Within DFT (r2SCAN), Hf$_5$ZrS$_3$ (R3) is found to have a formation energy per atom of -1.17 eV per atom.
Re$_2$GaC (C2/m) was studied in PET-OMAD-S (machine-learned potential), where its formation energy per atom equals 0.28 eV per atom.
Within DFT (LDA), Al$_3$BAs$_3$Sb (Amm2) (remark: doubtful: it includes the strain energy of another functional's geometry) is found to have a formation energy per atom of -0.16 eV per atom.
Ga$_4$Al$_4$Sb$_5$As$_3$ (P3m1) was studied in PET-MAD-S 1.6+D3(BJ) (machine-learned potential), where its formation energy per atom equals -0.29 eV per atom.
Within PET-OMat-S (machine-learned potential), CrFeSi2 (Fm-3m) is found to have a formation energy per atom of -0.23 eV per atom.
V$_2$CrSi$_6$ (C222) was studied in revTPSS (remark: doubtful: it includes the strain energy of another functional's geometry), where its formation energy per atom equals -0.59 eV per atom.
Within rev-vdW-DF2, NbS$_2$ (R$\bar{3}$m) is found to have a formation energy per atom of -1.20 eV per atom. In experiments on NbS2 (phase not stated), the formation enthalpy is -356 kJ/mol (298.15 K).
HfMn$_4$Zn (F$\bar{4}$3m) was studied in SOGGA, where its formation energy per atom equals -0.11 eV per atom.
Within DFT (r2SCAN), Zn$_3$S$_2$Se (R3m) is found to have a formation energy per atom of -0.93 eV per atom.
Within MACE-MPA-0 (machine-learned potential), BaCu$_2$Se$_4$ (I4$_1$/a) is found to have a formation energy per atom of -0.61 eV per atom.
Within DFT (r2SCAN), CuHfF$_6$ (R$\bar{3}$) (remark: doubtful) is found to have a formation energy per atom of -3.21 eV per atom.
WSbS5 (C2/c) was studied in MS-PBEl (remark: doubtful: it includes the strain energy of another functional's geometry), where its formation energy per atom equals 0.01 eV per atom.